DFT results

Crystal & Symmetry & Case & Method & Remark & Surface energy [J/m²] \\
\hline
triclinic Li18Cd11Sn10S38(-111) & P1 & - & r2SCAN & - & 0.3 \\
Mg3Zn16AlO(OH)20F19 & P1 & (110) surface & r2SCAN & - & 0.7 \\
BeAl2SnN4 & Pmc21 & (010) surface & r2SCAN & - & 2.2 \\
monoclinic Sc5Ta3N10(10-1) & C2/m & - & r2SCAN & - & 1.3 \\
monoclinic LiTaO2(131) & Cm & - & r2SCAN & may be polar & 1.0 \\
triclinic InGa2S4(110) & P1 & - & r2SCAN+rVV10 & - & 0.6 \\
monoclinic InAlS3(111) & Cc & - & r2SCAN & may be polar & 0.5 \\
rhombohedral ThHf2ZrN4(01-15) & R-3m & - & r2SCAN & - & 1.7 \\
monoclinic AgAuSe(11-1) & C2/m & - & r2SCAN & may be polar & 0.4 \\
tetragonal sulfur(VI) oxide(110) & I-42d & - & r2SCAN & - & 0.0 \\
trigonal HgCd5Te6(10-10) & P31m & - & r2SCAN+rVV10 & - & 0.3 \\
rhombohedral LaGeSe3(0001) & R-3 & - & r2SCAN+rVV10 & - & 0.1 \\
SrMgHf2O6 & P42/nmc & (100) surface & r2SCAN & - & 1.4 \\
MoAlSi & C2 & (131) surface & r2SCAN & - & 2.1 \\
trigonal Ni3Ga2GeSi3(0001) & P3m1 & spin-unpolarized & r2SCAN & - & 0.9 \\
Bi2WO6 & Pca21 & (131) surface & r2SCAN & - & 0.6 \\